Computed values

According to r2SCAN-D4/SMD//B3LYP-D4, the reaction in water in which H₂SO₅ oxidizes the Si–C bond of SiF₃-CH₃ (a molecular model of an organosilicate low-k material) (3 further explicit waters, etchant at 1 mol/L, its parts already together, an alternative to the lowest path found, one-step oxidation) (remark: this method missed its lab check) has an activation free energy at 25 °C (largest rise from the reactants or any earlier minimum) of 105.8 kJ mol⁻¹.
At the PBE0-D3(BJ)/SMD//B3LYP-D4 level, the aqueous cleavage of the Si-O bond of Si(CH=CH2)(OH)2-OSiH3 (a cluster model of a low-k film or a silane's monolayer) by OH⁻ (with 3 extra explicit water molecules and 1 M etchant, via an associative route) (remark: this method missed its lab check) shows an activation free energy at 25 °C (largest rise from the reactants or any earlier minimum) of 60.9 kJ mol⁻¹ and a log10 of the per-bond transition state theory rate in s⁻¹ at 25 °C in 1 M etchant of 2.1.